Simulation summary

compound; space group; system; functional; remark; average distance between the defect H atom and 2 neighboring Cu atoms [Å]
Cu2O; Pn-3m; Cl on O's site next to interstitial H, charge 0, C1 symmetry; PBEsol at r2SCAN's lattice; "the structure may be metastable in r2SCAN; may depend on the cell's size and k-points"; 1.592